DFT results

compound  case  functional  remark  shortest Cl_ads–Nb_surf bond distance [angstrom]  shortest Hf_ads–Nb_surf bond distance [angstrom]  largest Hf-Cl bond length change, adsorbed minus free molecule [angstrom]
HfCl4 on clean Nb(110)  undissociated, 0.81 molecules/nm²  r²SCAN+rVV10  partly dissociated, with a bond stretched by over 18%; at best metastable, as a reacted form is lower in r2SCAN+rVV10  2.61  2.77  0.418